Simulation summary

| compound | system | theory | remark | lower limit of lg(r_TiN(100)/r_SiO2) at 150 °C | lower limit of lg(r_TiN(100)/r_SiO2) at 250 °C | lower limit of lg(r_TiN(100)/r_SiO2) at 350 °C | upper limit of log10 of the uptake rate on TiN(100) over that on SiO2 at 150 °C | upper limit of log10 of the uptake rate on TiN(100) over that on SiO2 at 250 °C | upper limit of log10 of the uptake rate on TiN(100) over that on SiO2 at 350 °C |
|---|---|---|---|---|---|---|---|---|---|
| clean TiN(100) vs. a-SiO2 with 4.1 OH/nm² | initial uptake of bis(ethylbenzene)molybdenum after the inhibitor butanethiol (100 Pa; a full layer wherever it stays), 10 Pa precursor partial pressure | transition-state theory on rev-vdW-DF2//r²SCAN+rVV10 (no better than guessing on published processes) | this method missed its lab check on sticking probabilities; first steps on ideal surfaces, not a film's selectivity; one patch of a glass that a learned potential made; the limits are for a further step that takes 1 s or no time; the slab has a lower form; this approach missed its lab check on selectivity; uptake on SiO2 is rough; uptake on TiN(100) is rough | -47.9 | -38.8 | -32.5 | -45.6 | -34.2 | -26.5 |